Q: What does r2SCAN+rVV10 give for the reaction Te-O + NH3 → Te-NH2 + H-O of one molecule with one Te-O bond in TeO2 (amorphous) (at one 1.99 Å bond picked as typical, with the attacked Te bonded to 4 O, and the leaving O to 2 Te at an angle of 123° to the bond, with the molecule beside it, before it reacts) (remark: a learned potential made the glass; other bonds change too)?
A: The separation between the Te under attack and the departing O is 2.00 Å, the separation between the Te under attack and the incoming molecule's N is 3.79 Å, the distance d(N–H) between the molecule's N and the H being transferred is 1.02 Å and the separation between the departing oxygen and the hydrogen being transferred is 3.70 Å.